Simulation summary

r²SCAN run on amorphous Ga-Zn oxide (Ga:Zn = 1:1), O atom (bonded to 1 Ga and 2 Zn; 1.73 Å from the defect) at interstitial H (charge +1; as a hydroxyl; nearest metals Ga at 2.4 Å, Ga at 2.5 Å, Zn at 2.8 Å, Zn at 2.8 Å and Ga at 3.0 Å) (remark: such values missed their lab check; a learned potential made the glass) finished: ¹⁷O quadrupolar coupling constant C_Q = 2.68 MHz, asymmetry parameter of the nuclear quadrupole interaction = 0.28
r²SCAN run on low-density a-InGaZnO4 model with ρ = 5.53 g·cm⁻³, O atom (bonded to 1 In and 3 Zn; 3.54 Å from the defect) at interstitial H (charge +1; as a hydroxyl; nearest metals Ga at 2.3 Å, Zn at 2.3 Å, Zn at 2.7 Å, Ga at 2.8 Å and In at 3.0 Å) (remark: such values missed their lab check; a learned potential made the glass) finished: ¹⁷O quadrupolar coupling constant C_Q = -1.52 MHz, asymmetry parameter of the nuclear quadrupole interaction = 0.39
r2SCAN with semicore states run on amorphous multicomponent oxide with In, Ga and Zn cations in a mole ratio of 1:2:1, O atom (bonded to 1 In, 2 Ga and 1 Zn at 1.89 to 2.16 Å), pristine structure from quench run 6 (remark: such values missed their lab check; a learned potential made the glass) finished: ¹⁷O quadrupolar coupling constant C_Q = -2.66 MHz
HSE06 on r2SCAN geometries run on a-In-Zn-O (cation ratio In:Zn = 1:1), O atom (bonded to 4 In and 1 Zn; to 3 In and 1 Zn without the defect; 2.96 Å from the defect) at an O vacancy holding one H (charge -1; as H on metal; the missing O was bonded to 3 In; nearest metals In at 2.1 Å, In at 2.2 Å, In at 2.3 Å, Zn at 3.1 Å and Zn at 3.2 Å) (remark: such values missed their lab check; a learned potential made the glass; it may ionize in a larger cell; metals trap two of the electrons, and in HSE06 such forms are almost never as stable as charge +1) finished: ¹⁷O quadrupolar coupling constant C_Q = -1.61 MHz
LAK on r2SCAN geometries run on amorphous multicomponent oxide with In, Ga and Zn cations in a mole ratio of 2:1:1, O atom (bonded to 1 In, 1 Ga and 2 Zn at 1.87 to 2.22 Å), pristine structure from quench run 8 (remark: such values missed their lab check; a learned potential made the glass; the sign means little, as η is near 1) finished: ¹⁷O quadrupolar coupling constant C_Q = -3.01 MHz
HSE06 on r2SCAN geometries run on amorphous multicomponent oxide with In, Ga and Zn cations in a mole ratio of 5:1:3, O atom (bonded to 3 In; 2.71 Å from the defect) at an O vacancy holding two H (charge 0; as two H on metals; the missing O was bonded to 2 In and 2 Zn; nearest metals In at 2.1 Å, Zn at 2.3 Å, In at 2.4 Å, Zn at 2.6 Å and Zn at 3.7 Å) (remark: such values missed their lab check; a learned potential made the glass) finished: ¹⁷O quadrupolar coupling constant C_Q = 4.61 MHz
r²SCAN run on amorphous multicomponent oxide with In, Ga and Zn cations in a mole ratio of 10:1:1, O atom (bonded to 4 In; 3.31 Å from the defect) at interstitial H (charge -1; as a hydroxyl; nearest metals In at 2.4 Å, In at 2.5 Å, In at 2.7 Å, In at 2.9 Å and Ga at 3.2 Å) (remark: such values missed their lab check; a learned potential made the glass; it may ionize in a larger cell; metals trap two of the electrons, and in HSE06 such forms are almost never as stable as charge +1; includes a lasting rearrangement of the glass) finished: ¹⁷O quadrupolar coupling constant C_Q = 3.99 MHz, asymmetry parameter of the nuclear quadrupole interaction = 0.20
r²SCAN run on amorphous multicomponent oxide with In, Ga and Zn cations in a mole ratio of 1:1:2, O atom (bonded to 1 In, 1 Ga and 2 Zn; 2.82 Å from the defect) at an O vacancy holding two H (charge +2; as one H on metal and a hydroxyl; the missing O was bonded to 2 In and 2 Zn; nearest metals Zn at 1.9 Å, In at 2.2 Å, In at 2.5 Å, Zn at 2.6 Å and Ga at 3.3 Å) (remark: such values missed their lab check; a learned potential made the glass; the sign means little, as η is near 1) finished: ¹⁷O quadrupolar coupling constant C_Q = -1.61 MHz, asymmetry parameter of the nuclear quadrupole interaction = 0.99